Simulation summary

- ScAl₂Si [I4/mmm, #139]: HSE06 θD^el 627.1 K
- KYSSe [R3m, #160]: PBEsol θD^el 299.8 K
- Y₂SiSe [P4/mmm, #123]: PBEsol θD^el 350.6 K
- Ga₈P₃As₄Sb [Pm, #6]: PBEsol θD^el 349.6 K
- InGaF₆ [R3̄, #148]: PBEsol θD^el 348.6 K
- Mg₂Zn₂S₃Te [Cmmm, #65]: PBEsol θD^el 385.5 K
- HfZrCN [Pmm2, #25]: PBEsol θD^el 553.5 K
- Ca₂GeS₃ [P3̄m1, #164]: PBEsol θD^el 429.0 K
- Mo2WTiSi4 [Pmm2]: PBEsol θD^el 436.4 K
- RbLaSeTe [R3m]: PBEsol θD^el 186.9 K
- Hf₅VPd₄ [Cmmm, #65]: MACE-MPA-0 (machine-learned potential) θD^el 270.3 K
- KNa₂AuSe₂ [Pnnm, #58]: PBEsol θD^el 165.0 K
- HfRh₂Ni [P4/mmm, #123]: HSE06 θD^el 407.9 K
- Ge₂MnTe₄ [C2/m, #12]: MACE-MPA-0 (machine-learned potential) θD^el 152.7 K
- Cs₂CaH₂F₂ [I4/mmm, #139]: PBEsol θD^el 229.7 K
- PdAuAgIn [I4̄m2, #119]: HISS θD^el 185.6 K
- PtNiCu₂ [I4̄m2, #119]: EAM (force field) θD^el 310.0 K
- K3TlF4 [Pm-3m]: PET-MAD-S 1.6 (machine-learned potential) θD^el 248.5 K
- Ta3Ir2NiZnAl2 [Amm2]: PBEsol θD^el 373.4 K
- RuCuZn₂ [P4/mmm, #123]: PBEsol θD^el 392.6 K
- Zn₄SSe₂Te [Cm, #8]: PBEsol θD^el 273.4 K
- RbKPdCl4 [Pmmm]: AM05 θD^el 176.9 K
- InAl4N3As2 [I-4m2]: HSE06 θD^el 480.4 K
- CaLa2TiO6 [R3]: r2SCAN (remark: doubtful) θD^el 424.9 K
- Cs₂RuBr₅Cl [I4mm, #107]: MACE-MPA-0 (machine-learned potential) θD^el 111.0 K
- Si₆CSn₅ [C2, #5]: PET-OMAD-S (machine-learned potential) θD^el 321.6 K
- KBeAs [P6̄m2, #187]: HSE06 θD^el 379.9 K
- Sc₄PN₃ [Pm3̄m, #221]: HSE06 θD^el 790.5 K
- CrAlGa₃ [R3̄m, #166]: HSE06 θD^el 472.6 K
- Mg₄Zn₃O₇ [I4/mmm, #139]: PBEsol θD^el 688.3 K
- Zr₂TiRh [P4/mmm, #123]: HSE06 θD^el 331.0 K
- PdAg [Pmmn]: PBEsol θD^el 282.1 K